DFT results

We ran r2SCAN+rVV10 on Cd2InAsS2 in Cmc21 and found that its E_f is -0.6 eV/atom.
We ran DFT-r2SCAN on GaPSZn in R3m, No. 160 and found that its r2SCAN high-frequency relative permittivity is 7.25.
We ran DFT-r2SCAN on the (101) surface of Sn2GeO6 in P42/mnm and found that its γ_surf is 1.4 J m-2.
We ran DFT-r2SCAN on a (130)-oriented surface of BeF4Li2 in Cmcm, No. 63 and found that its γ_surf is 0.4 J m-2.
We ran r2SCAN, with independent particles on Sc4SeTe4 in C2/m, No. 12 and found that its optical constant k of the film at 365 nm is 1.43 and its film refractive index at 365 nm is 2.81.
We ran DFT-r2SCAN on GaLiPd2 in P63/mmc, No. 194 and found that its compression modulus is 95 GPa.
When CuMn2ReSi5 in Imm2, No. 44 is calculated with r2SCAN with the gap of HSE06, with independent particles, the optical constant k of the film at 365 nm is 1.51 and the film refractive index at 365 nm is 4.51.
When a (010)-oriented surface of Br2ClSc in Immm, No. 71 is calculated with r2SCAN+rVV10, the ionization potential (IP) is 7.4 eV.
We ran Boltzmann equation in PET-OMat, on a structure that the potential relaxed and DFT didn't on GdH2O2Y in P-4m2, No. 115 (temperature: 300) and found that its relative coherence contribution to the lattice thermal conductivity at 300 K (BTE, machine-learned potential) is 0.67 %, its relative contribution of four-phonon processes to the scattering of heat-carrying modes at 300 K, from the Boltzmann transport equation with a machine-learned potential is 4.7 %, its phonon mean free path at which the normalized cumulative κ_L reaches 0.5 (BTE with an MLFF, T = 300 K) is 149.1 nm, its κ_lat (a axis, 300 K, MLIP-BTE) is 18.72 W/m·K, its lattice thermal conductivity κ_b at 300 K from BTE calculations with an ML potential is 18.72 W/m·K and its lattice thermal conductivity along the c axis at 300 K (BTE, MLIP) is 15.99 W/m·K.
When LiNbO3-type MnO3Ti is calculated with HSE06, on the structure from r2SCAN+U, of the electrons alone, at long wavelengths, the Δn is 0.151 and the refractive index is 2.279. Experimentally, MnO3Ti (pyrophanite) has a refractive index of 2.48 (at 589 nm, single listed index). Experimentally, MnO3Ti (pyrophanite, R-3) has a size of the birefringence of 0.27 (at 589 nm).
When F4HP in P21/c, No. 14 is calculated with r2SCAN+rVV10, the volume is 12 Å³/atom.
We ran DFT-HSE06 on Li2CuTaSe4 in P-42m and found that its theoretical smallest direct gap is 3.23 eV, its mass density is 4.21 g/cm3 and its ΔE vs. competing phases is 0 meV/atom.
We ran DFT-HSE06 on Cs3InSb2 in P-1 and found that its theoretical smallest direct gap is 1.40 eV and its theoretical E_g (with SOC) is 1.20 eV.
We ran Boltzmann equation in PET-MAD, on a structure that the potential relaxed and DFT didn't on Pd5Se6Tl2 in P42/mnm, No. 136 (temperature: 300) (remark: without scattering by electrons; metallic, and in good metals electrons carry most of the heat; the lattice part leaves out scattering by electrons, so may be too high) and found that its MLIP-BTE ⟨κ_lat⟩ at 300 K is 1.06 W/m·K, its lattice thermal conductivity along the most conductive direction at 300 K from the Boltzmann transport equation with a machine-learned potential is 1.06 W/m·K, its smallest eigenvalue of κ_lat (ML potential, phonon BTE, T = 300 K) is 1.05 W/m·K, its lattice thermal conductivity anisotropy ratio κ_max/κ_min at 300 K (BTE, machine-learned potential) is 1.01, its isotropic average of κ_l at 300 K in the absence of isotopic disorder (MLFF-based Boltzmann transport calculation) is 1.07 W/m·K and its κ_lat (a axis, 300 K, MLIP-BTE) is 1.06 W/m·K.
When PbSr3Te4 in R-3m, No. 166 (temperature: 600, bands: hse06, doping: 21) is calculated with r2SCAN's bands fitted to HSE06's (with spin-orbit coupling), the signed HSE06+SOC energy gap of the underlying bands (negative = overlap) is 1.54 eV.
We ran r2SCANh on Ga2Se5 in C2, No. 5 and found that its volume is 27 Å³/atom.